Compound  System  Method  Remark  Result
hydroxylated α-cristobalite SiO2(101) with 4.9 single silanols per nm²  reaction O-SiMe3* + O3 → O-SiMe2(OOOMe)* (oxidant's insertion; following O-H* + SiMe3(NMe2) → O-SiMe3* + HNMe2; the grafted Si is bonded to one O of the surface), surface supercell of 1.63 nm²  r2SCAN+rVV10  -  transition-state interatomic distance of the Si–O bond made in the reaction 1.88 angstrom; transition-state interatomic distance of the C–O bond made in the reaction 3.03 angstrom; transition-state interatomic distance of the Si–C bond broken in the reaction 2.14 angstrom; minimum possible magnitude of the imaginary frequency at the saddle point 186 cm⁻¹
a-Al2O3 with a surface OH coverage of 7.2 per nm²  reaction SiMe2(nOct)(NMe2) → SiMe2(nOct)* + NMe2* (SiMe2(nOct)(NMe2) = (dimethylamino)dimethyl(octyl)silane), supercell area of 2.22 nm²  r2SCAN+rVV10  one patch of a glass that a learned potential made; the slab has a lower form  dTS(Si–O) of the bond formed in the reaction 1.90 angstrom; dTS(N–Al) of the bond formed in the reaction 1.88 angstrom; Si–N separation at the saddle point for the bond that breaks 2.22 angstrom; lower bound on the saddle-point imaginary frequency 108 cm⁻¹
(100) surface of Si0.5Ge0.5 in the 2×1 reconstruction with one H at each end of every dimer  etch step (*Ge)2(*GeH)SiH + H2O(g) → (*Ge)(*GeH)SiH(OH) + *GeH (H2O breaking the Si-Ge back bond), Si site with initial bond lengths Si-H 1.49 Å and Si-Ge 2.38, 2.39, 2.45 Å, breaking the 2.39 Å bond, 1.22 nm² cell  r2SCAN+rVV10  one random arrangement of the alloy  Si-O distance at the transition state (a bond that the reaction forms) 1.83 Å; Ge-H distance at the transition state (a bond that the reaction forms) 2.02 Å; oxygen–hydrogen separation in the transition state for the bond that breaks 1.07 angstrom; silicon–germanium separation in the transition state for the bond that breaks 3.14 angstrom
amorphous Si3N4 with NH2 and NH surface densities of 4.3 and 4.3 nm⁻²  etch step (*N)3SiF + H2O(g) → (*N)2SiF(OH) + *NH (H2O breaking the Si-N back bond), Si site with initial bond lengths Si-F 1.61 Å and Si-N 1.74, 1.74, 1.75 Å, breaking the 1.74 Å bond, 1.16 nm² cell  r2SCAN+rVV10  one patch of a glass that a learned potential made; one site of one small amorphous model; the surface is metastable, as it has a lower form  Si-O distance at the transition state (a bond that the reaction forms) 1.83 Å; N-H distance at the transition state (a bond that the reaction forms) 1.50 Å; oxygen–hydrogen separation in the transition state for the bond that breaks 1.09 angstrom; silicon–nitrogen separation in the transition state for the bond that breaks 2.10 angstrom; lower limit on the imaginary-mode frequency νi at the saddle point 661 cm⁻¹
H-terminated Si(111) (one H per surface Si atom)  etch step (*Si)GeH2(OH) → *Si(OH) + GeH2(g) (GeH2 leaving), in-plane cell area of 1.15 nm²  r2SCAN+rVV10  the saddle covers only part of the step  Si-O distance at the transition state (a bond that the reaction forms) 1.99 Å; germanium–oxygen separation in the transition state for the bond that breaks 1.97 angstrom; germanium–silicon separation in the transition state for the bond that breaks 2.46 angstrom
OH-terminated amorphous InGaZnO4 (6.9 OH/nm²)  reaction O-SiH3* + H2O → O-SiH2(OH)* + H2 (co-reactant's ligand exchange; following O-H* + SiH3(NiPr2) → O-SiH3* + HNiPr2; the grafted Si is bonded to one O of the surface), surface supercell of 1.16 nm²  r2SCAN+rVV10  one patch of a glass that a learned potential made  transition-state interatomic distance of the Si–O bond made in the reaction 1.75 angstrom; transition-state interatomic distance of the H–O bond made in the reaction 1.07 angstrom; transition-state interatomic distance of the H–H bond made in the reaction 1.77 angstrom; R(O-H) in the transition-state geometry, shorter of the two bonds broken 0.98 angstrom; TS bond length of the longer of the two O–H bonds that are cleaved 1.40 angstrom; transition-state interatomic distance of the Si–H bond broken in the reaction 1.61 angstrom
bare tungsten(110)  reaction Si(nBu)(OH)3 → Si(nBu)(OH)2* + OH* (Si(nBu)(OH)3 = butyltrihydroxysilane), supercell area of 1.13 nm²  r2SCAN+rVV10  -  Si–O separation at the saddle point for the bond that breaks 2.55 angstrom; lower bound on the saddle-point imaginary frequency 186 cm⁻¹
bare ruthenium(0001)  reaction Si(nBu)(OH)3 → Si(nBu)(OH)2* + OH* (Si(nBu)(OH)3 = butyltrihydroxysilane), supercell area of 1.01 nm²  r2SCAN+rVV10  -  Si–O separation at the saddle point for the bond that breaks 2.24 angstrom; lower bound on the saddle-point imaginary frequency 167 cm⁻¹